Simulation summary

With r²SCAN, we obtain for Y3Cu2Al7 in R-3m a magnetic moment per atom of 0.00 μB per atom. With r²SCAN+rVV10, we obtain for Sc8Sb7Te in Fm-3m a magnetic moment per atom of 0.00 μB per atom. Calculations on NaZnSb (sodium zinc antimonide) in Pnma with G0W0 from r²SCAN (with r²SCAN's spin-orbit coupling added) yield a calculated minimum direct band gap (G0W0+SOC) of 0.84 eV and a lowest direct bandgap relative to the fundamental bandgap (one-shot GW with spin-orbit interaction) of 0.11 eV. Calculations on Ba6Pb10Zr5O16Se4S6 in I4/mmm with r²SCAN with the gap of HSE06, with independent particles yield a thin-film extinction coefficient (k) at λ = 365 nm of 2.51 and a n_film(365 nm) of 3.36. Calculations on Cu3AuO2 in I4132 (temperature: 600, bands: hse06, carriers: electrons, doping: 19) with perturbation theory (r²SCAN+U) yield an electronic contribution to the dielectric constant as entered in AMSET of 7.4. With r²SCANh, we obtain for Au2GaAlS4 in P2/m an average volume per atom of 19.7 A^3/atom. Calculations on Ca2Pb in Pnma (temperature: 600, carriers: electrons, doping: 19) with r²SCAN yield an electronic contribution to the dielectric constant as entered in AMSET of 15.8, a total (electronic + ionic) dielectric constant passed to AMSET of 25.5, a polar phonon effective energy ħω_eff of 17 meV and a longitudinal elastic stiffness given to AMSET of 55 GPa. With r²SCAN, we obtain for K4PdAu5 in C2/m an average volume per atom of 26.7 A^3/atom.